When a neutral titanium vacancy defect (12-fold site) in AlTi₃B₄ in Pmmm, No. 47 (32-atom host supercell) is calculated with r2SCAN meta-GGA, the near-Fermi-level density of states (DOS, window half-width ≈ 0.4 eV) is 0.368 states/eV per atom.

When a titanium atom occupying a tantalum lattice site in IrTa in I4₁/amd, No. 141 (substitution level 1/18) is calculated with HSE06 hybrid DFT, the near-Fermi-level density of states (DOS, window half-width ≈ 0.4 eV) is 0.367 states/eV per atom.

We ran HSE06 hybrid DFT on Al₈CuRu₃ in Immm, No. 71 and found that its near-Fermi-level density of states (DOS, window half-width ≈ 0.4 eV) is 0.175 states/eV per atom.

When a neutral In vacancy (5-fold site) in In5AlAs3Sb3 in Amm2 (24-atom cell) is calculated with DFT (PBEsol), the near-Fermi-level density of states (DOS, window half-width ≈ 0.4 eV) is 0.383 states/eV per atom.

When In₃Ni₂ in P-3m1, No. 164 is calculated with HISS, the near-Fermi-level density of states (DOS, window half-width ≈ 0.4 eV) is 0.239 states/eV per atom.

We ran DFT-LDA on a rhenium atom occupying a titanium lattice site in Cr3Si-type PtTi₃ (substitution level 1/24) and found that its near-Fermi-level density of states (DOS, window half-width ≈ 0.4 eV) is 1.151 states/eV per atom.

When a tin atom occupying an arsenic lattice site in Sc₁₀Sb₃As₃ in P-62m, No. 189 (substitution level 1/6) is calculated with r2SCAN meta-GGA, the near-Fermi-level density of states (DOS, window half-width ≈ 0.4 eV) is 0.752 states/eV per atom.

We ran HSE06 hybrid DFT on EuCoGe3 in I4mm and found that its near-Fermi-level density of states (DOS, window half-width ≈ 0.4 eV) is 0.342 states/eV per atom, its electron spin polarization in an energy window around EF is 17.31 % and its maximum atom-resolved spin moment is 6.881 Bohr magnetons.

We ran r2SCAN meta-GGA on a gadolinium atom occupying a molybdenum lattice site (12-fold site) in Mo₃B₂ in P4/mbm, No. 127 (substitution level 1/18) and found that its near-Fermi-level density of states (DOS, window half-width ≈ 0.4 eV) is 0.512 states/eV per atom, its electron spin polarization in an energy window around EF is -1.20 %, its total spin moment per cell is 7.153 Bohr magnetons and its maximum atom-resolved spin moment is 7.005 Bohr magnetons.

When neutral interstitial palladium in Bi₂Pd₂Sr in P-1, No. 2 (30-atom host supercell) is calculated with DFT (PBEsol), the near-Fermi-level density of states (DOS, window half-width ≈ 0.4 eV) is 0.460 states/eV per atom.

We ran LAK on CrTa₃ in Fm-3m, No. 225 and found that its near-Fermi-level density of states (DOS, window half-width ≈ 0.4 eV) is 1.167 states/eV per atom.

When La5GaAl2 in I4/mcm is calculated with HSE06 hybrid DFT, the near-Fermi-level density of states (DOS, window half-width ≈ 0.4 eV) is 0.811 states/eV per atom.